Simulation summary

| crystal | space group | case | functional | remark | result |
|---|---|---|---|---|---|
| W atom dissolved interstitially in amorphous Ta<sub>3</sub>N<sub>5</sub> | - | Fermi level at mid-gap | DD-PBE0 on r2SCAN geometries | not checked against measurements; a learned potential made the glass | thermodynamically stable charge state 6 e |
| titanium trialuminide | I4/mmm, no. 139 | free-standing [100] NW (diameter 1.29 nm), D022 structure, 32 atoms per repeat, as Al24Ti8 | RPBE on rescaled r2SCAN geometries | - | N(E<sub>F</sub>) 0.672 states/(eV atom) |
| thermal ALD of rhodium on Rh(100) with RhCp(C2H4)2 as the precursor, O<sub>2</sub> as the first co-reactant and H<sub>2</sub> as the second | - | doses: 10 Pa for 2 s then 100 Pa for 10 s then 100 Pa for 10 s, with 5 s purges | a mean-field microkinetic model on rev-vdW-DF2 (worse than guessing on published processes) | this model missed its lab check; the precursor already loosens a ligand as it lands; the model has no sink for the precursor's carbon, so any that stays limits growth; saturation is unsure, as dense layers rebuild the surface; the precursor may go on decomposing, so the real window may end far lower; the film may be impure | minimum temperature of the ALD window, scanned from 50 to 400 °C 125 °C |
| Cl/Ta(110) with 9.8 Cl atoms nm⁻² adsorbed on the originally clean surface | - | 0.92 nm² cell | r2SCAN+rVV10 | from a provisional projection | baseline mean ICOHP per surviving Ta–Ta back bond, prior to modification, surface Ta that goes on to bond 2 added Cl -2.38 eV; back-bond strength as mean ICOHP after modification, intact Ta–Ta bonds of surface Ta bonded to 2 added Cl -2.20 eV |